Calculated properties

According to SCAN, CaMgZn (space group I4mm, #107) has a DOS near E_F (about ±0.2 eV) of 0.492 states/eV per atom and an average Fermi velocity of 6.633 10⁵ m/s.

At the HSE06+BSE level, scheelite-type LuVO4 (space group I41/a) (remark: doubtful) shows an E_b (lowest direct exciton) of 0.991 eV, an E_opt (first bright exciton) of 3.565 eV and a BSE refractive index at 589 nm of 2.302.

At the PET-OMAD-S (machine-learned potential) level, InGa5BAs7 (space group R3m) shows a lowest zone-center optical phonon frequency (negative if imaginary) of 30.26 cm⁻¹.

According to N12, NbAs2 (space group C2/m, #12) ((100)-plane biaxial strain: -1.5%) has a strain energy E_s of 7.766 meV atom⁻¹ and a mean in-plane stress σ_∥ (positive = tensile) of -4.633 GPa.